Mg2CdZnTe4 (Cm, monoclinic)
functional: PET-OMAD-S (machine-learned potential)
bulk modulus: 38 GPa